First-principles data

Task: estimate the r2SCAN meta-GGA result for BaSc2SnO6 (barium scandium tin oxide) (P4/mmm, tetragonal).
Answer: crystal density 5.376 g/cm^3, ⟨dNN⟩ 2.186 Å, lattice parameter a 4.097 Å, unit-cell parameter c 8.134 Å and average Sc-site bond length (6 nearest neighbors) 2.051 Å

Task: estimate the r2SCAN meta-GGA result for ScGaBr6 (scandium gallium bromide) (Fm-3m, cubic).
Answer: crystal density 3.555 g/cm^3, ⟨dNN⟩ 2.547 Å, lattice parameter a 10.35 Å and average Sc-site bond length (6 nearest neighbors) 2.644 Å

Task: estimate the r2SCAN meta-GGA result for intermetallic Sn2CoNi9 (P4/mmm, tetragonal).
Answer: crystal density 9.532 g/cm^3, ⟨dNN⟩ 2.512 Å, lattice parameter a 3.651 Å, unit-cell parameter c 10.78 Å and average Sn-site bond length (12 nearest neighbors) 2.609 Å

Q: What does HSE06+D3 give for BiNS2F6 (Cmmm, orthorhombic)?
A: The crystal density is 3.605 g/cm^3, the ⟨dNN⟩ is 1.839 Å, the unit-cell parameter c is 6.225 Å and the mean distance between the S site and its first-shell neighbors is 1.471 Å.

Task: estimate the GGA-PBEsol result for intermetallic MnRhPtNi (Pmmm, orthorhombic).
Answer: crystal density 13.26 g/cm^3, ⟨dNN⟩ 2.605 Å, lattice parameter a 3.613 Å, b lattice parameter 3.754 Å, unit-cell parameter c 3.801 Å and average Mn-site bond length (12 nearest neighbors) 2.633 Å

Q: What does GGA-PBEsol give for MgSn (Pm-3m)?
A: The crystal density is 5.043 g/cm^3, the ⟨dNN⟩ is 3.127 Å, the lattice parameter a is 3.611 Å and the average Mg-site bond length (8 nearest neighbors) is 3.127 Å.

Task: estimate the HSE06 hybrid DFT result for CaO (calcium oxide) (-3.6% biaxial strain in the (110) plane).
Answer: crystal density 3.549 g/cm^3, ⟨dNN⟩ 2.313 Å, min. O–1NN distance 2.313 Å, longest O–neighbour distance in the first coordination sphere 2.384 Å and strain along the (110) plane normal 2.238 %
Experiment gives unstrained CaO (lime, cubic, Fm-3m) a density of 3.32 g/cm³.

Task: estimate the r2SCAN meta-GGA result for Ga4In3AlN6Sb2 (Pm, monoclinic).
Answer: crystal density 6.209 g/cm^3, ⟨dNN⟩ 2.098 Å, lattice parameter a 5.853 Å, b lattice parameter 3.339 Å, unit-cell parameter c 13.69 Å and ∠(a, c) of the conventional cell 102.2 °

Task: estimate the GGA-PBEsol result for LuRu2GeSi (I4mm).
Answer: crystal density 9.661 g/cm^3, ⟨dNN⟩ 2.509 Å, lattice parameter a 4.147 Å, unit-cell parameter c 9.551 Å and average Lu-site bond length (18 nearest neighbors) 3.213 Å

Task: estimate the r2SCAN meta-GGA result for Ag2HgSnTe4 (silver mercury tin telluride) (Amm2, orthorhombic).
Answer: crystal density 6.362 g/cm^3 and ⟨dNN⟩ 2.767 Å

Q: What does r2SCAN meta-GGA give for AgCuHgPbS4 (I-4)?
A: The crystal density is 6.178 g/cm^3, the ⟨dNN⟩ is 2.387 Å, the lattice parameter a is 5.814 Å, the unit-cell parameter c is 11.25 Å and the average Pb-site bond length (4 nearest neighbors) is 2.584 Å.

Task: estimate the HSE06 hybrid DFT result for CsSbSeTe (R3m).
Answer: crystal density 5.348 g/cm^3, ⟨dNN⟩ 3.123 Å, lattice parameter a 4.376 Å, unit-cell parameter c 25.91 Å and average Cs-site bond length (6 nearest neighbors) 3.705 Å